Calculated properties

Hf2CrSi2 (space group P4/mbm, No. 127), v_Hf[0] defect, 30-atom supercell by HISS => density of states within about 0.4 eV of the Fermi level 0.316 states/eV per atom, spin polarisation near the Fermi level -23.80 %, net spin moment of the cell 19.83 μB, largest spin moment on one atom 3.514 μB
AgPt3Au4Al8 (space group P1, No. 1) by GGA-PBEsol (remark: doubtful: it relaxed to a cell whose proportions differ from the given one's by over 8%) => density of states within about 0.4 eV of the Fermi level 0.209 states/eV per atom, energy of mixing from AgAuAl2 and PtAuAl2 in the P-1 structure -6.834 meV/atom
Ba2IrGaN (space group P4/mmm, No. 123), O_N defect, with 12.5% oxygen by r²SCAN (remark: doubtful: the cells may differ in a second way, such as a distortion that only some of them made, so their differences needn't come from the stated change) => density of states within about 0.4 eV of the Fermi level 0.538 states/eV per atom
CrSb3S8 (space group R-3m, No. 166), ultrathin sheet, 2 ML by rVV10 => work function 5.7 eV
Pt2AgSe3 (space group P-3m1, No. 164) by GGA-PBEsol => bulk modulus 69 GPa
CaMg6Cu6 (space group C2/m, No. 12), v_Mg[0] defect (site 3 of 3), 26-atom supercell by SG4 => density of states within about 0.4 eV of the Fermi level 0.413 states/eV per atom
Cs4ZnAs2 (space group R-3m), (11-20) surface, 9.2 Å film by GGA-PBEsol => electron affinity 2.1 eV
In5NP3As (010) surface (space group Cm, No. 8), thickness t = 6.1 Å by HSE => calculated band gap 1.5 eV